compound & space group & functional & result \\
\hline
RbSc(SO4)2 & No. 148 & DFT (r2SCAN) & enthalpy of formation -2.21 eV per atom \\
NaMn4O8 & No. 1 & r²SCAN+U & density ρ 4.46 g/cc; E_hull (compound itself excluded from the hull) 12 meV per atom \\
(NS2Cl4)2(SO4) & No. 1 & r²SCAN+D3 & density ρ 2.16 g/cc \\
Ta4V7Os2Ir3 & No. 1 & DFT (r2SCAN) & volume 14.8 Å3/atom \\
TlYBeBr7 & No. 147 & r²SCAN+rVV10 & total magnetic moment per atom 0.00 μB/atom \\
LuIr2GeSi & No. 129 & DFT (PBE) & enthalpy of formation -0.81 eV per atom \\
Cu2CrF9 & No. 15 & r²SCAN+U & density ρ 4.39 g/cc; E_hull (compound itself excluded from the hull) 0 meV per atom \\
MnAsO4·H2O & No. 15 & DFT (r2SCAN) & density ρ 3.67 g/cc; E_hull (compound itself excluded from the hull) -29 meV per atom; cohesion energy 4.25 eV per atom \\
VReIr & No. 62 & DFT (r2SCAN) & volume 14.1 Å3/atom \\
MgTiO2 & No. 160 & r²SCANh & volume 9.3 Å3/atom \\
RbSn2IF4 & No. 12 & hybrid DFT (HSE06) & enthalpy of formation -2.11 eV per atom \\
BiCoO(AsO4) & No. 2 & r²SCAN+U & total magnetic moment per atom 0.00 μB/atom \\